DFT results

## orthorhombic Ti$_3$Sn, +1% biaxial strain in the (010) plane
PBE results
mean atomic volume: 18.1 A^3/atom

## alpha-LiFeO2-type lithium indium oxide
RPBE results
mean atomic volume: 11.9 A^3/atom